Computed values

We ran DFT-PBEsol on thorium sulfide (ThS) [Fm-3m] and found that its DOS near E$_F$ (about ±0.2 eV) is 0.650 states/eV per atom, its G$_H$ is 39.58 GPa, its Hill-averaged Young's modulus is 107.9 GPa, its elastic modulus C$_{11}$ is 329.5 GPa, its elastic modulus C$_{12}$ is 32.50 GPa and its elastic modulus C$_{44}$ is 8.97 GPa.
We ran LAK on the Mg-Sc-Pt-Ga compound MgScPt$_4$Ga$_2$ [Amm2] (lattice parameters set to MgScPt$_4$Si$_2$ values) and found that its DOS near E$_F$ (about ±0.2 eV) is 0.300 states/eV per atom.
We ran TPSS on rutile TaO$_2$ (-2.4% (110) biaxial strain) and found that its DOS near E$_F$ (about ±0.2 eV) is 0.343 states/eV per atom.
When hafnium germanide (Hf$_3$Ge$_2$) [P4/mbm] (-2.4% (001) biaxial strain) is calculated with SG4, the DOS near E$_F$ (about ±0.2 eV) is 0.667 states/eV per atom, the strain energy per atom is 17.60 meV per atom and the average in-plane stress (tensile positive) is -6.684 GPa.
We ran vdW-DF-cx on hafnium niobium platinum sulfide (HfNbPtS$_6$) [P3m1] (-1.5% (0001) biaxial strain) and found that its DOS near E$_F$ (about ±0.2 eV) is 0.263 states/eV per atom.
We ran hybrid DFT (HSE06) on AgPbSeBr [P4/nmm] and found that its DOS near E$_F$ (about ±0.2 eV) is 0.138 states/eV per atom.
We ran OFR2 on the Nb-W-Co-Ag compound Nb$_2$WCo$_4$Ag [Pmmm] and found that its DOS near E$_F$ (about ±0.2 eV) is 0.901 states/eV per atom.
When Fe4Ni3 [I4/mmm] is calculated with DFT-PBEsol, the DOS near E$_F$ (about ±0.2 eV) is 1.318 states/eV per atom, the spin polarization around the Fermi energy is -74.21 % and the highest spin magnetic moment among all atomic sites is 2.647 μB.
We ran hybrid DFT (HSE06) on the Fe-Co-Pt compound FeCo$_3$Pt [P2$_1$/m] (+1.5% (001) biaxial strain) (remark: doubtful: the cells may be in different spin or electronic states, so their differences needn't come from the stated change) and found that its DOS near E$_F$ (about ±0.2 eV) is 0.332 states/eV per atom, its spin polarization around the Fermi energy is -46.82 % and its highest spin magnetic moment among all atomic sites is 3.402 μB.
We ran DFT (r2SCAN) on the Mg-Ir-Pt-Al compound Mg$_4$IrPtAl$_2$ [P-6m2] (at a pressure of 4 GPa) and found that its DOS near E$_F$ (about ±0.2 eV) is 0.422 states/eV per atom.
We ran WC on Ti3RuZn2 [P4/mmm] (+3% uniaxial strain along [001], other dimensions held) and found that its DOS near E$_F$ (about ±0.2 eV) is 0.507 states/eV per atom.
We ran HISS on the Er-Zr-Co compound ErZrCo$_2$ [Fm-3m] (-3% (110) biaxial strain) and found that its DOS near E$_F$ (about ±0.2 eV) is 0.330 states/eV per atom, its spin polarization around the Fermi energy is 40.55 % and its highest spin magnetic moment among all atomic sites is 2.750 μB.
When Sc4PtNi2Sn [R-3m] is calculated with r²SCAN+rVV10, the DOS near E$_F$ (about ±0.2 eV) is 0.647 states/eV per atom.
When MnNiSi [P63/mmc] (at 6 GPa) is calculated with DFT (LDA), the DOS near E$_F$ (about ±0.2 eV) is 0.815 states/eV per atom, the spin polarization around the Fermi energy is -33.52 %, the highest spin magnetic moment among all atomic sites is 1.617 μB, the magnetocrystalline anisotropy per atom (positive favours an easy axis over an easy plane) is 0.034 meV per atom, the magnetocrystalline anisotropy energy density (positive for an easy axis) is 0.517 MJ/m³ and the orbital moment of the most magnetic element is 0.022 μB.
When the Hf-V-Os compound Hf$_2$V$_3$Os [R-3m] is calculated with DFT-PBEsol (remark: doubtful: the average over energy may be far from the value at the Fermi level itself, and can even change the other way), the DOS near E$_F$ (about ±0.2 eV) is 0.927 states/eV per atom.
When the Li-Mg-Pt-Bi compound LiMgPtBi [F-43m] is calculated with DFT-PBEsol, the DOS near E$_F$ (about ±0.2 eV) is 0.216 states/eV per atom, the mean magnitude of the group velocity on the Fermi surface is 6.358 10⁵ m/s, the G$_H$ is 23.45 GPa, the Hill-averaged Young's modulus is 64.25 GPa, the elastic modulus C$_{11}$ is 97.08 GPa and the elastic modulus C$_{12}$ is 74.96 GPa.
When PtInPb [P4/nmm] is calculated with rev-vdW-DF2, the DOS near E$_F$ (about ±0.2 eV) is 0.369 states/eV per atom.
We ran optB88-vdW on barium gold germanide (BaAu$_3$Ge) [I4mm] and found that its DOS near E$_F$ (about ±0.2 eV) is 0.450 states/eV per atom.
When Nb7Ru [Im-3m] (+3% uniaxial strain along [001]) is calculated with HISS, the DOS near E$_F$ (about ±0.2 eV) is 0.903 states/eV per atom, the strain energy per atom is 8.928 meV per atom and the σ$_{uniaxial}$ (tensile > 0) is 6.236 GPa.
We ran hybrid DFT (HSE06) on YScGa6 [P4/mmm] and found that its DOS near E$_F$ (about ±0.2 eV) is 0.335 states/eV per atom.
When the Co-Ga-Al compound CoGaAl$_2$ [Cmcm] (-3% (010) biaxial strain, out-of-plane dimension fixed) is calculated with DFT (r2SCAN), the DOS near E$_F$ (about ±0.2 eV) is 0.316 states/eV per atom, the strain energy per atom is 22.00 meV per atom and the average in-plane stress (tensile positive) is -9.245 GPa.
When the Mo-Pt compound Mo$_3$Pt$_5$ [Pmm2] (uniaxial strain ε = +3.6% along [100]) is calculated with DFT (r2SCAN), the DOS near E$_F$ (about ±0.2 eV) is 0.805 states/eV per atom, the strain energy per atom is 13.23 meV per atom and the σ$_{uniaxial}$ (tensile > 0) is 7.917 GPa.
When the Ti-Mo compound Ti$_4$Mo$_3$ [Cm] (+2% (010) biaxial strain) is calculated with SOGGA, the DOS near E$_F$ (about ±0.2 eV) is 1.226 states/eV per atom.
When the Fe-Mn-Ni compound Fe$_8$MnNi [P3m1] is calculated with DFT (r2SCAN), the DOS near E$_F$ (about ±0.2 eV) is 1.041 states/eV per atom, the spin polarization around the Fermi energy is -73.82 % and the highest spin magnetic moment among all atomic sites is 3.562 μB.
We ran DFT (r2SCAN) on cubic Ba2HfNbO6 (barium hafnium niobium oxide) [Fm-3m, no. 225] ((111) in-plane biaxial strain of +2%) and found that its DOS near E$_F$ (about ±0.2 eV) is 0.250 states/eV per atom and its average in-plane stress (tensile positive) is 6.111 GPa.
We ran DFT (r2SCAN) on YbScRh2Te2 [P-4m2] and found that its DOS near E$_F$ (about ±0.2 eV) is 0.540 states/eV per atom.
We ran DFT-PBEsol on the In-Ta-Bi compound InTa$_3$Bi$_5$ [P6/mmm] and found that its DOS near E$_F$ (about ±0.2 eV) is 0.541 states/eV per atom.
When the Ti-Pt compound Ti$_8$Pt [I4/mmm] (lattice parameters set to Hf$_8$Pt values) is calculated with DFT-PBEsol, the DOS near E$_F$ (about ±0.2 eV) is 2.219 states/eV per atom.
When the Mg-Zn-Al compound Mg$_2$ZnAl [P4mm] is calculated with hybrid DFT (HSE06), the DOS near E$_F$ (about ±0.2 eV) is 0.275 states/eV per atom and the mean magnitude of the group velocity on the Fermi surface is 12.42 10⁵ m/s.
When the La-Ni-Mn-Ga compound La$_2$Ni$_3$MnGa$_4$ [P-4m2] is calculated with AM05, the DOS near E$_F$ (about ±0.2 eV) is 0.828 states/eV per atom, the spin polarization around the Fermi energy is 6.37 % and the highest spin magnetic moment among all atomic sites is 3.029 μB.
We ran DFT (r2SCAN) on the Ni-Sn-Pd-Al compound NiSnPd$_3$Al [P-6m2] and found that its DOS near E$_F$ (about ±0.2 eV) is 0.440 states/eV per atom.
When lithium iridium silver oxide (LiIr$_2$AgO$_6$) [R3] (uniaxial strain ε = +2% along [11-20]) is calculated with DFT-PBEsol, the DOS near E$_F$ (about ±0.2 eV) is 0.640 states/eV per atom, the strain energy per atom is 2.025 meV per atom and the σ$_{uniaxial}$ (tensile > 0) is 3.176 GPa.